Task: estimate the ωB97X-D3(BJ) result for the gas-phase ligand exchange SiCl4 + Si2H6 → SiHCl3 + SiH3SiH2Cl.
Answer: activation entropy at 298 K and 1 bar (from separated reactants, singlet path) -146.8 J/(mol K) and zero-point contribution to the activation enthalpy (from separated reactants, singlet path) 6.3 kJ/mol

Q: What does r2SCAN on HSE06 geometries give for Cr substituting for Hf (Cr_Hf) in monoclinic HfO2 (charge +1, spin 1/2, about C1 symmetry, nucleus: O with 1 Cr at 2.08 Å and 3 Hf at 2.17 to 2.44 Å, 2.08 Å from the atom with the most spin)?
A: The quadrupole coupling eQVzz/h of ¹⁷O is -3.34 MHz and the net spin on the atom (in its Voronoi cell) is -0.003 electrons.

Task: estimate the DD-r2SCAN result for Ca substituting for Si (Ca_Si) in 4H-SiC (quasi-cubic Si site, spin moment 2 μB in charge state 0 and 1 μB in charge state -1) (remark: the spin is unsure; such values missed their lab check).
Answer: emission width at 0 K (electron capture at charge 0) 0.36 eV and emission width at 0 K (hole capture at charge -1) 0.33 eV

Task: estimate the harmonic transition-state theory on rev-vdW-DF2 result for the reaction CH2ICO* → CHICO* + H* on Ru(0001) (remark: this method missed its lab check on barriers; only an estimate, as no saddle converged; a reactant or product has no intact minimum).
Answer: log10 of the backward rate constant in s⁻¹ (300 °C, per site at unit coverages) 6.6

Q: What does transition-state theory on optB88-vdW//r2SCAN+rVV10 give for the reaction N-H* + MoCl5 → N-MoCl4* + HCl at a full inhibitor layer of HCOOH (bound by HCOOH + NH2* → CHO2* + NH3; 4.3 per nm²), less one molecule per cell, on amorphous Si3N4, surface groups: 4.3 NH2/nm² + 4.3 NH/nm² (1.16 nm² supercell, gas pressure 10 Pa) (remark: not checked against measurements; its edge-sharing tetrahedra may be unusually reactive; one patch of a glass that a learned potential made; the slab has a lower form; with estimated vibrations)?
A: The log10 of the net rate per site in s⁻¹, ignoring competing reactions (250 °C) is 0.1, the log10 of the net rate per site in s⁻¹, ignoring competing reactions (400 °C) is 0.0 and the log10 of the net rate per site in s⁻¹, ignoring competing reactions (550 °C) is -0.1.

Q: What does CCSD(T)//PBE0-D3(BJ) give for the gas-phase reaction Zr(NH2)4 → Zr(NH2)3 + NH2 (remark: not checked against measurements)?
A: The bond dissociation enthalpy at 298 K is 411.1 kJ/mol.

Q: What does r2SCAN+rVV10 give for a freestanding (-111)-oriented monoclinic ZrO2 (P21/c) thin film with a thickness of 6 cation layers (adsorbate-free, 2 Y substituted for Zr and 1 O removed per 44 Å² cell, Y at surface cation sites) (remark: not checked against measurements)?
A: The mean effective coordination number of Y is 5.4, the mean bond length of Y is 2.256 Å, the mean Bader charge of Y is 2.24 e, the shortest distance from Y to Y is 3.51 Å, the shortest distance from Y to O vacancy is 2.15 Å and the mean change in the bond vectors far from the dopants is 0.01 Å.

Q: What does r2SCAN+rVV10 give for a short-circuited VN(001)/BaTiO3(001)/VN(001) heterostructure with BaTiO3 in the tetragonal P4mm phase (17 cation planes thick, ending in BaO, rock-salt VN strained to fit the film, abrupt single-domain model, planes counted from the interface that the polarization points away from) (remark: not checked against measurements)?
A: The out-of-plane polar cation-anion offset in cation plane 7 is 0.15 Å, the out-of-plane polar cation-anion offset in cation plane 8 is 0.16 Å, the out-of-plane polar cation-anion offset in cation plane 9 is 0.15 Å, the out-of-plane polar cation-anion offset in cation plane 10 is 0.16 Å, the out-of-plane polar cation-anion offset in cation plane 11 is 0.14 Å and the out-of-plane polar cation-anion offset in cation plane 12 is 0.15 Å.

Task: estimate the rev-vdW-DF2//r2SCAN+rVV10 result for the reaction O-[C4H12NSi]* + Ru(EtCp)2 → O-Ru(EtCp)* + [C4H12NSi]EtCp (Ru(EtCp)2 = bis(ethylcyclopentadienyl)ruthenium) at a full inhibitor layer of bis(dimethylamino)dimethylsilane (bound by SiMe2(NMe2)2 + H* → SiC4H12N* + C2H7N; 1.8 per nm²) on amorphous Al2O3 with 7.2×10¹⁴ OH/cm² (slab cell with a surface area of 1.11 nm²) (remark: not checked against measurements; from a constrained structure, not a true saddle; one patch of a glass that a learned potential made; the slab has a lower form).
Answer: transition-state energy (relative to the separated reactants) 5.36 eV and activation barrier (from the adsorbed state) 6.02 eV

Task: estimate the PBEsol on r2SCAN geometries result for W_Ta substitutional defect in amorphous Ta36Si14N50 (site-averaged) (remark: not checked against measurements; a learned potential made the glass; only 1 site gave a value).
Answer: substitution energy (against bulk W and bulk Ta) 0.96 eV

Task: estimate the PW6B95-D3(BJ)//ωB97X-D3(BJ) result for the gas-phase oxidative addition Rh(CH2CHCH2)(CO) + H2O → RhH(CH2CHCH2)(OH)(CO) (remark: the same calculation in ωB97M-V missed its lab check on transition metals' reaction enthalpies).
Answer: reaction enthalpy at 298 K 24.6 kJ/mol

Task: estimate the r2SCAN+rVV10 result for Au_5 on NH-terminated TiN(111), NH filling every site of the next N layer (most stable 3D or vertical isomer) (remark: an idealized termination).
Answer: shortest Au-Au distance within the cluster 2.57 Å, shortest distance to a surface N atom 2.11 Å, net Bader charge on the cluster -0.37 e, net Hirshfeld spin moment on the cluster 0.4 μB and adhesion energy against the free cluster frozen in this shape (positive if bound) 2.67 eV

Task: estimate the DFT-r2SCAN result for interstitial O in TiSi (space group Pnma) (another low site, O next to 4 Ti and 2 Si, 1.91 Å from the nearest ideal Ti site) (remark: not checked against measurements).
Answer: relative energy (above r2SCAN's most stable site, which has O next to 1 Si and 3 Ti; without zero-point energy) 0.11 eV

Q: What does transition-state theory with Eckart tunneling on PBE0-D3(BJ)//ωB97X-D3(BJ) give for the gas-phase ligand-exchange reaction RuF5 + Si2H6 → RuHF4 + SiH3SiH2F (remark: not checked against measurements; in ωB97M-V at 300 °C it's limited by collisions, so only an upper bound; overstated, as the saddle lies below the reactants)?
A: The log10 of the rate constant in cm³ molecule⁻¹ s⁻¹ (100 °C, high-pressure limit) is -9.5, the log10 of the rate constant in cm³ molecule⁻¹ s⁻¹ (200 °C, high-pressure limit) is -9.5, the log10 of the rate constant in cm³ molecule⁻¹ s⁻¹ (300 °C, high-pressure limit) is -9.8 and the log10 of the rate constant in cm³ molecule⁻¹ s⁻¹ (400 °C, high-pressure limit) is -10.2.

Q: What does ωB97M-V/C-PCM//B3LYP-D4 give for the oxidation of the Ge–Si bond in Ge(OSiH3)3-SiH3 (a cluster model of native-oxide-covered SiGe) by aqueous H2O2 (3 extra explicit H2O, [etchant] = 1 M, multistep oxidation pathway) (remark: this method missed its lab check; in ωB97M-V/SMD it lies below a neighboring minimum, so is no barrier from that side)?
A: The Gibbs energy of the first transition state relative to the separated reactants (Si-O forms and H transfer, 25 °C) is 72.5 kJ/mol.

Task: estimate the PBE0-D3(BJ)//ωB97X-D3(BJ) result for the gas-phase ion-pair formation e⁻ + RhClBr → RhBr⁺ + Cl⁻ + e⁻ (remark: not checked against measurements).
Answer: thermochemical threshold energy at 0 K 8.28 eV

Q: What does B2GP-PLYP-D3(BJ)//ωB97X-D3(BJ) give for the gas-phase ion-pair formation e⁻ + RuCl2(OH) → RuCl(OH)⁺ + Cl⁻ + e⁻ (remark: not checked against measurements; a ground state's spin is unsure)?
A: The thermochemical threshold energy at 0 K is 8.21 eV.

Q: What does RPBE on rescaled rev-vdW-DF2 geometries give for substitutional Al at the Ni site 1.4 Å below the surface of Al-terminated NiAl(100) (remark: the same calculation in rev-vdW-DF2 missed its lab check on pure metals; the clean slab may be magnetic)?
A: The substitution energy (Al taken from solid Al, Ni returned to ferromagnetic solid Ni) is 1.53 eV.

Task: estimate the r2SCAN+rVV10//rev-vdW-DF2 result for CH3NC* + O* → CH2NC* + OH* on Co(0001) (remark: not checked against measurements).
Answer: reaction energy (each species adsorbed separately) 0.51 eV

Task: estimate the DFT-HSE06 result for Re on Si's site in diamond cubic Si (space group Fd-3m) (charge 0, spin 1/2, about D2d symmetry, nucleus: Si with 4 Si at 2.35 to 2.37 Å, 3.86 Å from the atom with the most spin, mean of 4 alike) (remark: a mean over unlike nuclei or directions; the isotropic part lacks core polarization).
Answer: isotropic ²⁹Si hyperfine coupling a -7.68 MHz and axial ²⁹Si hyperfine coupling b (A∥ = a + 2b) -1.08 MHz

Q: What does DD-r2SCAN give for Al on Sn's site in rutile SnO2 (space group P42/mnm) (in its lowest form at each charge) (remark: not checked against measurements)?
A: The relaxation volume (charge -1, Fermi level at the valence band top) is -7.1 Å³, the relaxation volume (charge -1, Fermi level at the conduction band bottom) is -15.7 Å³, the slope of the formation energy with tensile biaxial strain in the (001) plane (charge -1, Fermi level at the valence band top) is 83 meV/% and the slope of the formation energy with tensile strain under uniaxial stress along [100] (charge -1, Fermi level at the valence band top) is 16 meV/%.

Q: What does ωB97M-V/C-PCM//B3LYP-D4 give for the aqueous cleavage of the Si-H bond of Si(OSiH3)3-H (a cluster model of silicon's native oxide) by F⁻ (3 further explicit waters, etchant at 1 mol/L, associative path) (remark: this method missed its lab check; the change with temperature is unreliable)?
A: The log10 of the Eyring rate per bond in s⁻¹ (80 °C, 1 mol/L of etchant) is -0.3.

Task: estimate the harmonic transition-state theory on RPBE//rev-vdW-DF2 result for the reaction MoO2Br2* → MoOBr2* + O* on Mo(110) precovered with 3.6 Br per nm² (1.12 nm² cell) (remark: the layer rearranges into a higher form than its reference, and a lower one may exist; it may split as it lands; may be too fast, as any rise to the separated fragments isn't counted).
Answer: log10 of the forward rate constant in s⁻¹ (200 °C) 6.5, log10 of the forward rate constant in s⁻¹ (300 °C) 7.6 and log10 of the forward rate constant in s⁻¹ (400 °C) 8.4

Q: What does r2SCAN-D4//ωB97X-D3(BJ) give for the gas-phase ion-pair dissociation e⁻ + WH2Cl3 → WHCl3⁺ + H⁻ + e⁻ (remark: not checked against measurements; a structure keeps a stray imaginary mode)?
A: The thermochemical threshold energy at 0 K is 9.63 eV.